Simulation summary

When P on Si's site in HfSiO4 (I41/amd) (charge +1, D2d symmetry, local vibrational mode: the only one) is calculated with r²SCAN (remark: its lab check passed, but had no case like this; may lie within the host's longitudinal optical band), the harmonic vibrational frequency is 1137 cm^-1.
We ran GGA-PBEsol on the band of the Si-O stretch of OH bonded to Si (mixed with the motion of the slab's own bonds; the lower in wavenumber of 2 such; one mode per cell) at the reacting site before the step O-H* + SiMe3Cl → O-SiMe2Cl* + CH4 on a-SiO2 terminated by OH at an areal density of 4.1 nm⁻² (cell area 1.5 nm²) (remark: such values missed their lab check in r2SCAN+rVV10; one small patch, and a learned potential made the glass; less sure, as it couples to atoms that were held) and found that its harmonic frequency is 899 cm^-1.
When a gain peak (mostly the C-O stretch of CO bonded to Mo; the lower in wavenumber of 2 such) in the infrared difference spectrum (after less before, reacting groups only, field normal to the surface, 20 cm-1 line width) of the step Mo(CO)6 → Mo(CO)5* + CO on hydroxylated m-HfO2(-111) (2.3 terminal OH and 2.3 μ-OH per nm²) (cell area 1.3 nm²) is calculated with r2SCAN+rVV10 (remark: such values missed their lab check in r2SCAN+rVV10; the product may have lower forms), the harmonic frequency is 2034 cm^-1.
We ran GGA-PBEsol on the band of the umbrella of GeH3 bonded to Ge (one mode per cell) at the reacting site before the step GeH3* → GeH* + H2(g) (at two bonded surface atoms (Ge-GeH3 and Ge-H)) on (110)-oriented silicon with hydrogen surface termination outside the reaction site (cell area 1.3 nm²) and found that its harmonic frequency is 735 cm^-1.
When the band of the antisymmetric Si-C stretch of CH3 bonded to Si (mixed with the rock of CH3 bonded to Si; one mode per cell) at the reacting site after the step O-H* + SiMe3(NMe2) → O-SiMe3* + HNMe2 on hydroxyl-covered wurtzite-type ZnO(0001) with 5.6 bridged OH groups per nm² (cell area 1.1 nm²) is calculated with GGA-PBEsol (remark: such values missed their lab check in r2SCAN+rVV10; the slab has an unscreened polarization field; the product may have lower forms), the harmonic frequency is 647 cm^-1.
We ran r²SCAN on interstitial H next to interstitial H in 2H-WS2 (P63/mmc) (2H polytype, at the measured lattice, charge 0, C2h symmetry, local vibrational mode: the highest of 5, mainly a stretch of H-H) and found that its harmonic vibrational frequency is 4147 cm^-1 and its harmonic frequency with both H atoms of the defect replaced by D is 2933 cm^-1.
When C on O's site next to Ca on Al's site in α-Al2O3 (R-3c) (charge +1, C1 symmetry, local vibrational mode: the 2nd highest of 2) is calculated with RPBE at r2SCAN's lattice (remark: its lab check passed, but had no case like this), the harmonic vibrational frequency (80-site supercell, single k-point) is 946 cm^-1.
We ran GGA-PBEsol on the band of the antisymmetric C-H stretch of CH3 bonded to N (the higher in wavenumber of 2 such; 4 modes per cell) at the reacting site after the step Hf(NEtMe)4 → Hf(NEtMe)3* + NEtMe* on bare (0001) surface of β-Si3N4 (cell area 1.5 nm²) (remark: such values missed their lab check in r2SCAN+rVV10; the product may have lower forms) and found that its harmonic band position averaged over modes with intensities as weights is 2990 cm^-1.
When gaseous TiOF⁻ (triplet, anion of: fluorooxotitanium) is calculated with ωB97X-D3(BJ) (remark: a ground state's spin is unsure), the harmonic frequency 1 of 3 (lowest to highest) is 192 cm^-1, the harmonic frequency 2 of 3 (lowest to highest) is 554 cm^-1 and the harmonic frequency 3 of 3 (lowest to highest) is 959 cm^-1.
When the point defect N(O) in disilicon dinitride oxide (Cmc2_1) (charge -1, Cs symmetry, local vibrational mode: the highest of 2, an asymmetric Si-N-Si stretch) is calculated with PBEsol at r2SCAN's lattice (remark: its lab check passed, but had no case like this), the harmonic vibrational frequency is 1281 cm^-1.
When the band of the antisymmetric Mo-O stretch of O bonded to Mo (one mode per cell) at the reacting site after the step C-H* + MoO2Cl2 → C-MoO2Cl* + HCl on diamond (111) slab with every top-layer C capped by a single H (cell area 0.9 nm²) is calculated with r2SCAN+rVV10 (remark: the product may have lower forms), the harmonic frequency is 977 cm^-1 and the vibrational wavenumber in the harmonic approximation with hydrogen exchanged for deuterium is 977 cm^-1.
When gaseous IrI2⁺ (triplet, cation of: iridium diiodide) is calculated with ωB97X-D3(BJ) (remark: a ground state's spin is unsure), the harmonic frequency 1 of 3 (lowest to highest) is 59 cm^-1, the harmonic frequency 2 of 3 (lowest to highest) is 266 cm^-1 and the harmonic frequency 3 of 3 (lowest to highest) is 275 cm^-1.
When gaseous CHBr⁺ (doublet, cation of: bromomethylene) is calculated with ωB97X-D3(BJ), the harmonic frequency 1 of 3 (lowest to highest) is 835 cm^-1, the harmonic frequency 2 of 3 (lowest to highest) is 985 cm^-1 and the harmonic frequency 3 of 3 (lowest to highest) is 3135 cm^-1.
When gaseous FeOBr2⁺ (sextet, rearranged, cation of: dibromooxoiron) is calculated with ωB97X-D3(BJ), the harmonic frequency 1 of 6 (lowest to highest) is 30 cm^-1, the harmonic frequency 2 of 6 (lowest to highest) is 74 cm^-1, the harmonic frequency 3 of 6 (lowest to highest) is 161 cm^-1, the harmonic frequency 4 of 6 (lowest to highest) is 372 cm^-1, the harmonic frequency 5 of 6 (lowest to highest) is 635 cm^-1 and the harmonic frequency 6 of 6 (lowest to highest) is 695 cm^-1.
We ran r²SCAN on H(i)-Al(Zr) in ordered Hf0.5Zr0.5O2 (Pc) (polar orthorhombic phase, Hf and Zr in alternate (001) planes, charge 0, C1 symmetry, local vibrational mode: the highest of 2 found about its light atoms, mainly a stretch of O-H) (remark: further local modes may be missing; rough, as the stretch pulls hard on its neighbours) and found that its harmonic vibrational frequency is 3469 cm^-1, its ω_harm (defect H → D) is 2522 cm^-1 and its harmonic vibrational frequency with ¹⁸O substituted for ¹⁶O at an O site 0.98 Å from the defect H atom is 3459 cm^-1.
We ran ωB97X-D3(BJ) on gaseous AsCl2⁺ (singlet, cation of: arsenic dichloride) and found that its harmonic frequency 1 of 3 (lowest to highest) is 196 cm^-1, its harmonic frequency 2 of 3 (lowest to highest) is 510 cm^-1 and its harmonic frequency 3 of 3 (lowest to highest) is 520 cm^-1.